Computed values

formula & symmetry & method & result & lab value \\
\hline
bismuth nickel oxide & P2$_1$/m & r2SCAN+U & ρ$_{calc}$ 9.06 g/cm³; signed distance to the hull of all other phases (positive above) 33 meV atom⁻¹ & - \\
SnRu$_4$Hf$_2$Ge & R$\bar{3}$m & DFT-r2SCAN & ρ$_{calc}$ 12.60 g/cm³; signed distance to the hull of all other phases (positive above) 11 meV atom⁻¹; crystal binding energy relative to isolated atoms 6.33 eV/atom & - \\
V$_2$TiC$_3$ & P$\bar{3}$m1 & DFT-r2SCAN & ρ$_{calc}$ 5.54 g/cm³; signed distance to the hull of all other phases (positive above) 42 meV atom⁻¹; crystal binding energy relative to isolated atoms 6.83 eV/atom; electronic DOS g(E$_F$) 0.42 per eV per atom & - \\
TaTi$_2$Sr$_3$O$_9$ & P$\bar{3}$c1 & DFT-r2SCAN & ρ$_{calc}$ 6.13 g/cm³; signed distance to the hull of all other phases (positive above) -9 meV atom⁻¹; crystal binding energy relative to isolated atoms 6.61 eV/atom; electronic DOS g(E$_F$) 0.17 per eV per atom & - \\
zirconium trihydride & Pm$\bar{3}$n & DFT-r2SCAN & ρ$_{calc}$ 5.48 g/cm³; signed distance to the hull of all other phases (positive above) 72 meV atom⁻¹; crystal binding energy relative to isolated atoms 3.58 eV/atom; electronic DOS g(E$_F$) 0.21 per eV per atom & - \\
Hf2ZrInB4 & P3m1 & DFT-r2SCAN & ρ$_{calc}$ 9.65 g/cm³; signed distance to the hull of all other phases (positive above) 26 meV atom⁻¹; crystal binding energy relative to isolated atoms 6.60 eV/atom; electronic DOS g(E$_F$) 0.27 per eV per atom & - \\
Co$_2$YSi$_2$ & I4/mmm & DFT-r2SCAN & ρ$_{calc}$ 6.06 g/cm³; signed distance to the hull of all other phases (positive above) -97 meV atom⁻¹; crystal binding energy relative to isolated atoms 5.33 eV/atom; electronic DOS g(E$_F$) 0.43 per eV per atom & - \\
GaLaN$_2$ & P4/nmm & DFT-r2SCAN & ρ$_{calc}$ 7.09 g/cm³; signed distance to the hull of all other phases (positive above) 154 meV atom⁻¹; crystal binding energy relative to isolated atoms 5.04 eV/atom; electronic DOS g(E$_F$) 0.07 per eV per atom & - \\
Ga3AsP2 & P63mc & DFT-r2SCAN & ρ$_{calc}$ 4.55 g/cm³; signed distance to the hull of all other phases (positive above) 12 meV atom⁻¹; crystal binding energy relative to isolated atoms 3.52 eV/atom & - \\
Hg2PoSe & Cmmm & r2SCAN+rVV10 & ρ$_{calc}$ 8.16 g/cm³; signed distance to the hull of all other phases (positive above) 85 meV atom⁻¹; crystal binding energy relative to isolated atoms 1.72 eV/atom; electronic DOS g(E$_F$) 0.02 per eV per atom & - \\
Nb$_4$CN$_2$ & P2/m & DFT-r2SCAN & ρ$_{calc}$ 8.05 g/cm³; crystal binding energy relative to isolated atoms 7.04 eV/atom; electronic DOS g(E$_F$) 0.416 per eV per atom & - \\
Ta2W3Sb2 & I4/mmm & DFT-r2SCAN & ρ$_{calc}$ 13.86 g/cm³; signed distance to the hull of all other phases (positive above) 146 meV atom⁻¹; crystal binding energy relative to isolated atoms 6.40 eV/atom; electronic DOS g(E$_F$) 0.39 per eV per atom & - \\
ZrSn2Se4 & Pbam & DFT-r2SCAN & ρ$_{calc}$ 5.04 g/cm³; signed distance to the hull of all other phases (positive above) 27 meV atom⁻¹; crystal binding energy relative to isolated atoms 4.10 eV/atom & - \\
K2BaOs4O12 & R-3 & r2SCAN+rVV10 & ρ$_{calc}$ 6.90 g/cm³; signed distance to the hull of all other phases (positive above) 79 meV atom⁻¹; crystal binding energy relative to isolated atoms 5.37 eV/atom & - \\
CuSrPF & P4/nmm & r2SCAN+rVV10 & ρ$_{calc}$ 4.95 g/cm³; signed distance to the hull of all other phases (positive above) 35 meV atom⁻¹; crystal binding energy relative to isolated atoms 4.63 eV/atom; electronic DOS g(E$_F$) 0.32 per eV per atom & - \\
molybdenum monoboride & Pnma & DFT-r2SCAN & ρ$_{calc}$ 8.57 g/cm³; signed distance to the hull of all other phases (positive above) 41 meV atom⁻¹; crystal binding energy relative to isolated atoms 6.38 eV/atom; electronic DOS g(E$_F$) 0.52 per eV per atom & MoB (tetragonal, I41/amd): density = 8.77 g/cm³ (X-ray density) \\
Al$_2$HgO$_4$ & Fd$\bar{3}$m & DFT-r2SCAN & ρ$_{calc}$ 6.99 g/cm³; signed distance to the hull of all other phases (positive above) 103 meV atom⁻¹; crystal binding energy relative to isolated atoms 5.09 eV/atom & - \\
InCd$_2$Ag$_3$ & P2/c & DFT-r2SCAN & ρ$_{calc}$ 9.59 g/cm³; signed distance to the hull of all other phases (positive above) 6 meV atom⁻¹; crystal binding energy relative to isolated atoms 2.25 eV/atom; electronic DOS g(E$_F$) 0.26 per eV per atom & - \\
BeTi$_3$B$_5$ & R32 & DFT-r2SCAN & ρ$_{calc}$ 4.30 g/cm³; signed distance to the hull of all other phases (positive above) 25 meV atom⁻¹; crystal binding energy relative to isolated atoms 6.35 eV/atom; electronic DOS g(E$_F$) 0.22 per eV per atom & - \\
K2Ni3TeO8 & P21/c & r2SCAN+U & ρ$_{calc}$ 4.39 g/cm³; signed distance to the hull of all other phases (positive above) 11 meV atom⁻¹ & - \\
Ge$_5$SbTe$_4$ & I4/mmm & r2SCAN+rVV10 & ρ$_{calc}$ 6.47 g/cm³; signed distance to the hull of all other phases (positive above) 100 meV atom⁻¹; crystal binding energy relative to isolated atoms 3.28 eV/atom; electronic DOS g(E$_F$) 0.28 per eV per atom & - \\
Al$_3$Au$_4$ & Im$\bar{3}$m & DFT-PBEsol & ρ$_{calc}$ 12.11 g/cm³; signed distance to the hull of all other phases (positive above) 57 meV atom⁻¹; electronic DOS g(E$_F$) 0.25 per eV per atom & - \\
GaAlGeSiAs2 & Pmn21 & DFT-r2SCAN & ρ$_{calc}$ 4.31 g/cm³; signed distance to the hull of all other phases (positive above) 26 meV atom⁻¹; crystal binding energy relative to isolated atoms 3.79 eV/atom & - \\
LaTaO3(TeO3) & Pna21 & DFT-r2SCAN & ρ$_{calc}$ 7.10 g/cm³; crystal binding energy relative to isolated atoms 6.17 eV/atom & - \\